According to ωB97X-D3(BJ), gaseous HfF2(NMe2)⁻ (singlet, anion of: (dimethylamido)difluorohafnium) has a Hirshfeld charge on the Hf atom of 0.06 e, a Hirshfeld charge on each F atom of -0.35 e and a Hirshfeld charge on the dimethylamido ligand of -0.36 e.
According to ωB97X-D3(BJ), gaseous HfHCl3⁺ (doublet, cation of: trichlorohydridohafnium) has a Hirshfeld charge on the Hf atom of 0.93 e, a Hirshfeld charge on the H atom of 0.07 e, a least positive Hirshfeld charge on one Cl atom of -0.04 e, a most positive Hirshfeld charge on one Cl atom of 0.08 e, a Hirshfeld spin population on the Hf atom of 0.34 and a Hirshfeld spin population on the H atom of 0.30.